First-principles data

Ba4HgPb2 (No. 166), in the unit cell of Sr4HgPb2 | HSE06 | computed band gap: 0.27 eV
Hf3W (Immm) | PBEsol | polycrystalline transverse sound velocity: 1.969 km/s | Debye temperature (elastic): 242.2 K
Cs2NiTe2 (C2/m) | MACE-MPA-0 (machine-learned potential) | frequency of the lowest Γ-point optical mode (negative values denote imaginary frequencies): 30.41 1/cm
Mg3Cd3Se2Te4 (P3m1) | PBEsol | mean atomic volume: 31.4 Å³ per atom
Ba2Mg6In (No. 164) | HSE06 (remark: without LO-TO splitting) | maximum zone-center phonon frequency (no LO-TO splitting): 231 1/cm
Sn6GeSi5 (P3m1), +0.75% biaxial strain in the (11-20) plane | GFN1-xTB (tight binding) | energy relative to the unstrained structure: 1.052 meV/atom | mean in-plane stress σ∥ (positive = tensile): 0.835 GPa
Ca2MgPt4Ge3 (No. 115), biaxially strained by -2% in the (110) plane | TM | computed band gap: 0.00 eV
In8C4S2TeSe (No. 44) | SG4 (remark: doubtful: it includes the strain energy of another functional's geometry) | formation enthalpy: 0.48 eV per atom
Ba3SSe2 (Immm), +1.5% shear strain between [001] and [100] | vdW-DF-C09 | computed minimum vertical band gap: 2.443 eV
AsCl3 (No. 148), 8 GPa | GW (G0W0 from PBE) | computed minimum vertical band gap: 4.846 eV
Fe2CoNi3 (P2/m) | PBEsol+DMFT | long-time d-shell moment in the paramagnet (maximum over sites): 2.327 Bohr magnetons | highest instantaneous on-site magnetic moment of the d electrons: 2.638 Bohr magnetons
Ir2Ni (No. 164), biaxially strained by -1.5% in the (11-20) plane | vdW-DF2 | DOS within ~0.2 eV of EF: 1.229 states/eV per atom | average Fermi velocity: 4.185 10⁵ m/s